Compound; Symmetry; Case; experiment; Method; Result
Y-Zn-Al compound Y4Zn3Al; R-3m; Mg(Zn) (site 2 of 2), Mg doping level: 8.33%; -; r2SCAN meta-GGA; "a 5.077 Å; cell parameter along the c axis 24.88 Å; ⟨d_NN⟩ (dopant site, 8-fold coordination) 3.205 Å; lattice volume change on a per-atom basis 1.024 %"
Ag3PSe4; I-42m; Pb(Ag) (site 1 of 2), 1 of 12 replaced; -; r2SCAN meta-GGA; "a 6.154 Å; cell parameter along the c axis 10.87 Å; ⟨d_NN⟩ (dopant site, 4-fold coordination) 2.928 Å; lattice volume change on a per-atom basis 2.455 %"
Sc2PBi; P6_3/mmc; Sb(Bi), 1 of 8 replaced; -; r2SCAN meta-GGA; "a 3.929 Å; cell parameter along the c axis 13.50 Å; ⟨d_NN⟩ (dopant site, 6-fold coordination) 2.953 Å; lattice volume change on a per-atom basis -0.312 %"
LaRh6Sn4; P-6m2; Sb substituting for Sn (9-fold site), 1 in 12; -; r2SCAN meta-GGA; "a 7.573 Å; cell parameter along the c axis 4.085 Å; ⟨d_NN⟩ (dopant site, 9-fold coordination) 2.633 Å; lattice volume change on a per-atom basis -0.031 %"
SrBi2O4 (strontium bismuth oxide); C2/m; Se(Bi) (site 2 of 2), 1 of 8 replaced; -; r²SCAN+rVV10; "a 19.07 Å; unit-cell parameter b 4.345 Å; cell parameter along the c axis 6.092 Å; ⟨d_NN⟩ (dopant site, 4-fold coordination) 1.918 Å; lattice volume change on a per-atom basis 0.850 %"
Sn3O4 (tin oxide); P2_1/c; -; -; r²SCAN+D3(BJ); "a 8.157 Å; unit-cell parameter b 4.849 Å; cell parameter along the c axis 5.756 Å"
Ta4Nb4AsP7; Cm; Mo substituting for Ta (site 2 of 4), 1 in 8; -; r2SCAN meta-GGA; "a 15.18 Å; unit-cell parameter b 3.353 Å; cell parameter along the c axis 11.90 Å; ⟨d_NN⟩ (dopant site, 6-fold coordination) 2.522 Å; lattice volume change on a per-atom basis -0.566 %"
Sc5Ag4Al; P4/mmm; -; -; r2SCAN meta-GGA; "a 3.408 Å; cell parameter along the c axis 17.08 Å; mass per unit volume 5.718 g/cm³; avg. NN distance r_NN 2.941 Å; shortest interatomic distance d_min 2.925 Å"
Ba-Ag-In compound BaAgIn6; P4/mmm; -; -; r2SCAN meta-GGA; "a 5.008 Å; cell parameter along the c axis 8.897 Å"
Cs6Na3Ir3O2Cl16; P1; middle pair; -; HSE06 hybrid DFT; "a 9.558 Å; unit-cell parameter b 10.12 Å; cell parameter along the c axis 9.859 Å; shortest O–O distance 4.701 Å"
ScGe; -; (001) film, about 10 Å thick; -; DFT (PBEsol); "a 3.849 Å; avg. NN distance r_NN 2.725 Å; vertical distance between the top and bottom atoms 7.538 Å"
Sc6CuTe2 (scandium copper telluride); P-62m; -; -; r2SCAN meta-GGA; "a 7.769 Å; cell parameter along the c axis 3.776 Å"
Co2ZrSi2; I4/mmm; Mn substituting for Si, 1 in 10; -; r2SCAN meta-GGA; "a 3.739 Å; cell parameter along the c axis 9.604 Å; ⟨d_NN⟩ (dopant site, 5-fold coordination) 2.300 Å; lattice volume change on a per-atom basis 1.105 %"
Y2Se3; R-3c; -; Y2Se3 (Fddd): density = 5.13 g/cm³; HSE06 hybrid DFT; "a 7.169 Å; cell parameter along the c axis 19.34 Å; mass per unit volume 4.800 g/cm³; avg. NN distance r_NN 2.829 Å; shortest interatomic distance d_min 2.829 Å"
B3Sb2As; P3m1; C(Sb) (site 1 of 2), C doping level: 25%; -; r2SCAN meta-GGA; "a 3.557 Å; cell parameter along the c axis 8.549 Å; ⟨d_NN⟩ (dopant site, 4-fold coordination) 2.040 Å; lattice volume change on a per-atom basis -9.921 %"
CdI2-type HfS2; -; Ru(Hf), 1 of 9 replaced; -; r²SCAN+rVV10; "a 3.594 Å; cell parameter along the c axis 5.861 Å; ⟨d_NN⟩ (dopant site, 6-fold coordination) 2.438 Å; lattice volume change on a per-atom basis -2.304 %"
ZnC4H2O4; C2/c; P substituting for C (next to 1 H), 12.5% P; -; DFT (PBEsol); "a 7.190 Å; unit-cell parameter b 6.599 Å; cell parameter along the c axis 13.77 Å; mean separation between the doped site and its nearest neighbour (NN) 1.418 Å; lattice volume change on a per-atom basis 3.569 %"
ordered Ba2.5Sr0.5Mg2; P4/mmm; Sn(Mg) (site 1 of 2), 1 of 16 replaced; -; r2SCAN meta-GGA; "a 4.381 Å; ⟨d_NN⟩ (dopant site, 8-fold coordination) 3.697 Å; lattice volume change on a per-atom basis -0.638 %"
Na2LaYSe4 (sodium lanthanum yttrium selenide); P2/m; -; -; r2SCAN meta-GGA; "a 7.348 Å; unit-cell parameter b 4.250 Å; cell parameter along the c axis 7.368 Å"
CaSc2Zn9; C2/m; -; -; r2SCAN meta-GGA; "a 9.130 Å; unit-cell parameter b 5.271 Å; cell parameter along the c axis 8.893 Å; mass per unit volume 5.939 g/cm³; avg. NN distance r_NN 2.681 Å; cell angle beta (conventional cell) 110.1 degrees"
Sr2AgCu3Sb4 (strontium silver copper antimonide); P-4m2; -; -; r2SCAN meta-GGA; "a 4.611 Å; cell parameter along the c axis 10.97 Å"
HfWO5 (hafnium tungsten oxide); Cc; Nb(W), 1 of 4 replaced; -; r2SCAN meta-GGA; "a 12.99 Å; unit-cell parameter b 4.907 Å; cell parameter along the c axis 5.610 Å; ⟨d_NN⟩ (dopant site, 6-fold coordination) 2.024 Å; lattice volume change on a per-atom basis 0.187 %"
La5GaTe8; I-4; -; -; r2SCAN meta-GGA; "a 9.717 Å; cell parameter along the c axis 9.735 Å"
Cu2HfSe3 (copper hafnium selenide); P2_1/m; -; -; r²SCAN+D3(BJ); "a 6.984 Å; unit-cell parameter b 3.741 Å; cell parameter along the c axis 9.925 Å; mass per unit volume 7.080 g/cm³; avg. NN distance r_NN 2.462 Å; cell angle beta (conventional cell) 101.0 degrees"
Ca4NAsTe; Cmcm; P(As), 1 of 4 replaced; -; r2SCAN meta-GGA; "a 6.655 Å; unit-cell parameter b 15.48 Å; cell parameter along the c axis 6.664 Å; ⟨d_NN⟩ (dopant site, 9-fold coordination) 3.212 Å; lattice volume change on a per-atom basis -0.478 %"
RbCuO2 (rubidium copper oxide); C2/c; -; -; r2SCAN meta-GGA; "a 4.841 Å; unit-cell parameter b 11.88 Å; cell parameter along the c axis 5.407 Å"
SrCl4 (strontium chloride); P-1; Te(Cl) (site 3 of 4), 1 of 24 replaced; -; r2SCAN meta-GGA; "a 5.356 Å; unit-cell parameter b 7.979 Å; cell parameter along the c axis 7.945 Å; mean separation between the doped site and its nearest neighbour (NN) 2.439 Å; lattice volume change on a per-atom basis 2.626 %"
Zr2Ti3NbN6; P3m1; -; -; r2SCAN meta-GGA; "a 3.096 Å; cell parameter along the c axis 15.24 Å"
W; -; La(W), La doping level: 6.25%; -; r2SCAN meta-GGA; "a 3.202 Å; ⟨d_NN⟩ (dopant site, 8-fold coordination) 2.811 Å; lattice volume change on a per-atom basis 3.200 %"
Cd3Zn2S2Se3; R3m; Te(S) (next to 3 Cd and 1 Zn), Te doping level: 12.5%; -; r2SCAN meta-GGA; "a 4.139 Å; cell parameter along the c axis 51.36 Å; ⟨d_NN⟩ (dopant site, 4-fold coordination) 2.698 Å; lattice volume change on a per-atom basis 1.834 %"
AgFeZr2F11 (silver iron zirconium fluoride); C2/m; Lu(Zr), 1 of 4 replaced; -; r2SCAN meta-GGA; "a 9.157 Å; unit-cell parameter b 6.910 Å; cell parameter along the c axis 7.685 Å; ⟨d_NN⟩ (dopant site, 7-fold coordination) 2.182 Å; lattice volume change on a per-atom basis -2.270 %"
ScRh3C (scandium rhodium carbide); Pm-3m; Mg(Sc), 1 of 8 replaced; -; r2SCAN meta-GGA; "a 4.065 Å; ⟨d_NN⟩ (dopant site, 12-fold coordination) 2.894 Å; lattice volume change on a per-atom basis -0.332 %"